Calculated properties

According to PBEsol+DMFT, RuWO5 (space group Amm2) has a largest lasting moment of a d shell in the paramagnet of 0.199 μB and a largest instantaneous moment of a d shell of 1.544 μB. According to mBEEF, boron on the carbon site (BC) (next to 3 Hf and 3 Nb) in Hf2Nb2Ti3C7 (space group R-3m) (14.3% B) has a density of states within about 0.4 eV of the Fermi level of 0.217 states/eV per atom. According to SCAN+rVV10, SnSTe (110) (space group Imma) (11.1 Å film) has an electron affinity of 5.39 eV. At the GGA-PBEsol level, PdCuGa (100) (space group I4mm) (4.6 Å film) shows a work function of 4.67 eV. At the HSE level, gold on the aluminum site (AuAl) (site 4 of 4) in kyanite (Al2SiO5) (1 in 8) shows a calculated widest gap near the Fermi level of 2.596 eV, a calculated gap between filled and empty levels of 1.833 eV, a net spin moment of the cell of 2 μB and a largest spin moment on one atom of 1.020 μB. Experimentally, undoped Al2SiO5 (kyanite, P-1) has a band gap of 9.4 eV (300 K, normal-incidence specular reflectance). According to r²SCAN, a neutral oxygen interstitial (O_i) in Na2ZnO2 (space group P2_1/c) (40-atom cell, from the pure elements) has a formation energy of 0.47 eV. According to HSE06@PBE, a sheet of BiTeCl (bismuth telluride chloride) (space group P6_3mc) (1 layer) (remark: doubtful) has an ionization energy of 6.25 eV. At the PET-OMat-S (machine-learned potential) level, Ti2In3 (space group P4/m) shows an elastic constant C44 of 60.26 GPa, a Poisson's ratio (Hill average) of 0.275, a longitudinal speed of sound in a polycrystal of 4.455 km/s, a transverse speed of sound in a polycrystal of 2.482 km/s and an elastic Debye temperature of 302.5 K.